DFT results

| formula | symmetry | method | result |
|---|---|---|---|
| Zn4S3Se | P3m1 | revPBE+D3 | formation energy -0.87 eV/atom |
| Sn3Ge3P5N3 | P-6 | DFT-PBEsol | density of states within about 0.4 eV of the Fermi level 0.245 states/eV per atom |